At the mBJ level, Mg2HfGeO6 in R3 shows a mean electron effective mass of 0.60 electron masses. According to DFT-HSE06, SnMg<sub>2</sub>SiO<sub>6</sub> in R3 has a computed smallest direct gap of 5.528 eV.